Computed values

Formula, System, Theory, Remark, Result
clean (2 × 1) Si(001) surface, "band of the As-H stretch of AsH2 bonded to Si (2 modes per cell) at the reacting site after the step AsH3(g) → AsH2* + H* (at the two atoms of one dimer (bare Si and bare Si)), cell area 2.4 nm²", r2SCAN+rVV10, the product may have lower forms, intensity-weighted harmonic frequency ΣI_iω_i/ΣI_i 2138 cm-1; ν_anh (Morse estimate) 2057 cm-1; harmonic frequency with H replaced by D 1522 cm-1
amorphous-phase InGaZnO₄, "O atom (bonded to 1 Ga and 3 Zn; 3.66 Å from the defect) at an O vacancy holding one H (charge -1; as H on metal; the missing O was bonded to 2 In, 1 Ga and 1 Zn; nearest metals In at 1.6 Å, In at 2.0 Å, Zn at 2.2 Å, Ga at 3.3 Å and Ga at 3.4 Å)", DFT (r2SCAN), "not checked against measurements; a learned potential made the glass; metals trap two of the electrons, and in HSE06 such forms are almost never as stable as charge +1; without the cell's charged background, about 0.2 eV higher per unit of positive charge; with the core hole its sign may differ", "O 1s binding energy shift in the initial-state approximation, relative to the O mean in the pristine film 0.14 eV; initial-state O 1s core-level binding energy shift relative to the same atom in the defect-free structure -0.32 eV"
cubic zinc-blende ZnO with 16.7% of the cations substituted by Na and 16.7% by Al, "stress-free, Zn₃₂Na₈Al₈O₄₈ SQS supercell, one configuration", HSE06 on r2SCAN+rVV10 geometries, this method missed its lab check, calculated E_gap (counting any defect levels) 2.63 eV
"thermal ALD of Ru on Ru(0001) from Ru(acac)3, then Si2H6", "doses: 10 Pa for 2 s then 100 Pa for 10 s, with 5 s purges, acac: acetylacetonate", a mean-field microkinetic model on rev-vdW-DF2 (worse than guessing on published processes), "this model missed its lab check; the model has no sink for the precursor's carbon, so any that stays limits growth; no growth of Ru, with solid Ru2Si3 favoured; that may be false, as this functional puts deposition too far uphill; not yet steady", net growth per cycle of ruthenium at a deposition temperature of 100 °C 0.00 atoms/nm²
β-Si₃N₄ (0001) with surface densities of 6.0 nm⁻² for NH₂ and 6.0 nm⁻² for NH, "surface N atom (bonded to 2 H and Si, and to B of the adsorbate; donating an H bond to N; level with the adsorbate-free surface's top heavy atom) beside intact adsorbed BMe3, adsorption density 0.67 nm⁻²", PBEsol ΔSCF on r2SCAN+rVV10 geometries, "its lab check passed, but had no case like this", "EB(N 1s) (adsorbate-free surface E_vac = 0, calibrated to one experimental line) 402.77 eV; N 1s chemical shift referenced to the substrate's own N 1s line 2.22 eV"
H-terminated Si₀.₅Ge₀.₅(100)-(2×1) with one H per dimer atom, "etch step (*Ge)(*GeH)(*Si)Si(OH) + H2O(g) → (*Ge)(*Si)Si(OH)2 + *GeH2 (H2O breaking the Si-Ge dimer bond), silicon atom with starting bonds of 1.66 Å to oxygen, 2.36 Å to silicon and 2.40 and 2.46 Å to germanium, losing the 2.46 Å bond, 1.22 nm² simulation cell", RPBE//r2SCAN+rVV10, r2SCAN+rVV10 missed its lab check on barriers; one random arrangement of the alloy, forward barrier from the adsorbed state 1.44 eV; TS energy relative to isolated reactants 1.26 eV; backward barrier 1.63 eV
gas-phase dissociative electron attachment e⁻ + SiH(NHtBu) → SiH + NHtBu⁻, -, PBE0-D3(BJ)//ωB97X-D3(BJ), not checked against measurements, minimum energy thermochemically required for the reaction at 0 K 3.61 eV
pre-reactive complex for HfI₄ + Si(OH)₂(OSiH₃)₂ → Hf(OSi(OH)(OSiH₃)₂)I3 + HI (gas phase), singlet; second reactant: a molecular model of a geminal silanol; surface modeled: silica, ωB97M-V//ωB97X-D3(BJ), not checked against measurements, H − H(separated reactants) at 298 K -94.5 kJ mol⁻¹
monoclinic HfO₂, "interstitial Co, ground-state configuration along the migration path", hybrid DFT (HSE06), a rival form or path lies close; the supercell may bias an open shell's anisotropy; not checked against measurements, "lowest eigenvalue of the elastic dipole tensor in charge state 0 (positive for lattice expansion) 3.0 eV; median of the three elastic dipole tensor eigenvalues for the defect with charge 0 (positive when the crystal tends to expand) 6.0 eV; elastic dipole tensor, max. principal value (q = 0, > 0 for expansion) 14.8 eV"
amorphous indium zinc oxide with an atomic In:Zn ratio of 1:1, "O atom (bonded to 2 In and 2 Zn; 3.48 Å from the defect) at an O vacancy (charge +2; the missing O was bonded to 3 In and 1 Zn; nearest metals Zn at 2.1 Å, In at 2.2 Å, In at 2.5 Å, In at 2.7 Å and Zn at 3.4 Å)", DFT (r2SCAN), "not checked against measurements; a learned potential made the glass; without the cell's charged background, about 0.2 eV higher per unit of positive charge; with the core hole its sign may differ", "O 1s binding energy shift in the initial-state approximation, relative to the O mean in the pristine film 0.21 eV; initial-state O 1s core-level binding energy shift relative to the same atom in the defect-free structure 0.05 eV"
gaseous As(OH)2, name: dihydroxoarsenic, ωB97X-D3(BJ), -, zero-point energy 0.725 eV; ω_min (harmonic) 129 cm-1; largest harmonic wavenumber 3878 cm-1
third intermediate in the aqueous cleavage of the Si-N bond of Si(NH2)F2-NHSiH3 (a cluster model of silicon nitride) by acid hydrolysis with H3O⁺, "3 further explicit waters, etchant at 1 mol/L, associative path; at this point: adduct", ωB97M-V/SMD//B3LYP-D4, -, Wiberg index of the scissile Si–N bond to the leaving group 0.50; IAO atomic charge at the Si centre 1.95 e; leaving N atom charge (IAO) -0.95 e; Wiberg index of the Si–O bond just formed 0.80
amorphous SiOCN containing 11 atomic percent hydrogen (modeled as Si₄₀O₄₀N₁₈C₁₀H₁₄), one He atom, transition-state theory on r2SCAN on r2SCAN+rVV10 geometries, not checked against measurements; the glass is a bond-switching model; uncertain by an order of magnitude or more; a real film may be far more permeable, "decadic logarithm of the gas permeability coefficient in mol/(m s Pa), low-concentration limit, 25 °C, median of 5 model cells -17.8; decadic logarithm of the gas permeability coefficient in mol/(m s Pa), low-concentration limit, 200 °C, median of 5 model cells -16.1; decadic logarithm of the gas permeability coefficient in mol/(m s Pa), low-concentration limit, 400 °C, median of 5 model cells -15.2"
reaction Mo(N(CH3)2)3* → Mo(N(CH3)2)2* + N(CH3)2* on Si-terminated hexagonal MoSi2(10-11), -, rev-vdW-DF2, the saddle has no imaginary mode on a rigid slab, molybdenum-nitrogen distance in the activated complex (bond being broken) 2.87 Å; transition-state net Bader charge of the adsorbate -0.90 e; change in forward activation energy on including zero-point energy -0.01 eV
corundum (Al₂O₃), "interstitial P, charge state +3, free-carrier scattering neglected, directionally averaged", HSE06 (partly with r2SCAN force constants) + T-matrix and Boltzmann transport, the same calculation in r2SCAN missed its lab check on dopants that give free carriers; the defect's scattering is probably a little low, "phonon thermal conductivity at room temperature and a defect density of 1 × 10¹⁷ cm⁻³ 37.3 W/m-K; 300 K lattice thermal conductivity at a defect density of 1E18 cm-3 37.1 W/m-K; κph (T = 300 K, n_def = 1 × 10¹⁹ cm⁻³) 35.3 W/m-K; kph (300 K, defect conc. 1e20 cm⁻³) 26.1 W/m-K; lattice thermal conductivity at room temperature for a defect concentration of 1 × 10²¹ cm⁻³ 13.2 W/m-K"
clean W(100), "one impact of a neutral 25 eV He atom, 0° off-normal, 0 K slab, initial line of flight 0.70 Å from W in the top layer and 1.57 Å from W at z = 1.5 Å, depth z positive into the slab from the outermost host atom", r2SCAN molecular dynamics, "one trajectory, not a mean", depth of the projectile at t = 10.8 fs -0.54 Å; depth of the projectile at t = 12.8 fs -0.48 Å; depth of the projectile at t = 18.9 fs -0.45 Å; depth of the projectile at t = 25 fs -0.68 Å; depth of the projectile at t = 31.4 fs -2.03 Å; depth of the projectile at t = 37.2 fs -3.84 Å